Calculated properties

DFT-r2SCAN run on tetragonal Ni2 P2 Sr1 [I4/mmm] finished: ρ (I ∥ a) at 300 K = 24 μΩ cm, c-axis resistivity at 300 K = 63 μΩ cm
PBEsol + SOC run on tetragonal Mg1 Ru4 Ta3 [I4/mmm] finished: ρ (I ∥ a) at 300 K = 39 μΩ cm, c-axis resistivity at 300 K = 71 μΩ cm
DFT-PBEsol run on brownmillerite-type Ca₂MnAlO₅ finished: ρ (I ∥ a) at 300 K = 1300 μΩ cm, resistivity ρ_b at T = 300 K = 220 μΩ cm, c-axis resistivity at 300 K = 260 μΩ cm
DFT-r2SCAN run on V5RhSi2 [P-4m2] finished: ρ (I ∥ a) at 300 K = 43 μΩ cm, c-axis resistivity at 300 K = 40 μΩ cm